Simulation summary

compound	symmetry	functional	remark	formation energy [eV/atom]
orthorhombic Si₇GeSn₆	No. 44	MACE-MPA-0 (machine-learned potential)	-	0.12
trigonal SnZn₂Te₃	No. 164	DFT (r2SCAN)	-	-0.24
Hf4Fe4Ir2Rh2AlIn3	Fmm2	PET-OMat-S (machine-learned potential)	-	-0.48
Ge4Sn2STe5	P3m1	optB88-vdW	doubtful: it includes the strain energy of another functional's geometry	-0.21
triclinic C₆H₁₄P₄O₄Te₂	No. 2	SOGGA11	doubtful: it includes the strain energy of another functional's geometry	0.00
tetragonal PbAg₈	No. 139	r²SCAN+SOC	-	0.04
tetragonal ZnTa	No. 129	BLYP	-	0.13
trigonal GeAs₄STe₆	No. 164	DFT (LDA)	doubtful: it includes the strain energy of another functional's geometry	-0.05
CsNaMg2P2	P4mm	DFT (PBEsol)	-	-0.61
InAlPBi	P3m1	DFT (PBEsol)	-	0.00
Mg2Nb2O7	C2/m	rMS-RPBEl	doubtful: it includes the strain energy of another functional's geometry	-2.61
Heusler MnPd2Sb	Fm-3m	DFT (PBEsol)	-	-0.29
tetragonal AlIr₅	No. 123	PET-OMat-S (machine-learned potential)	-	0.06
rhombohedral SrPbSbBr	No. 160	RPA@r²SCAN	-	-1.22
rhombohedral BiAu₂Se	No. 166	DFT (r2SCAN)	-	0.00
tetragonal MgZn₂Si₂O₇	No. 113	WC	doubtful: it includes the strain energy of another functional's geometry	-2.14
IrAsF6	R-3	DFT (PBEsol)	-	-1.58
monoclinic Bi₂CdO₄	No. 12	DFT (r2SCAN)	-	-1.16
orthorhombic SnHgSeTe	No. 38	MACE-MPA-0 (machine-learned potential)	doubtful: it includes the strain energy of another functional's geometry	-0.14
Ti3Au	P4/mmm	DFT (PBEsol)	-	-0.26
rhombohedral Rh₆Nb₄Ta₃	No. 166	DFT (r2SCAN)	-	-0.45
monoclinic ordered ScP₀.₂₅As₀.₂₅Sb₀.₅	No. 10	PET-OMAD-S (machine-learned potential)	-	-1.22
monoclinic V₂WS₆	No. 12	rev-vdW-DF2	-	-0.93
Ni6CuAgGa4	I4/mmm	PET-OMat-S (machine-learned potential)	doubtful: it relaxed to a cell whose proportions differ from the given one's by over 8%	-0.22
tetragonal ordered BaSn₀.₅Ge₀.₅O₃	No. 123	hybrid DFT (HSE06)	-	-2.19
monoclinic TaAsP	No. 13	TPSS	doubtful: it includes the strain energy of another functional's geometry	-0.58
tetragonal TiZr₄ScGe₄	No. 83	PET-OMat-S (machine-learned potential)	-	-0.79
Pt3AlNi4	Pmm2	AM05	doubtful: it includes the strain energy of another functional's geometry	-0.26
Cu2HgGeSTe3	Cm	hybrid DFT (HSE06)	doubtful: it includes the strain energy of another functional's geometry	-0.24
Zn3HgSe2Te2	Amm2	GAM	doubtful: it includes the strain energy of another functional's geometry	-0.28
NbFe2Pd8	C2/m	PET-OMat-S (machine-learned potential)	-	-0.21
monoclinic NbTiSr₂O₆	No. 12	DFT (r2SCAN)	doubtful: it includes the strain energy of another functional's geometry	-3.29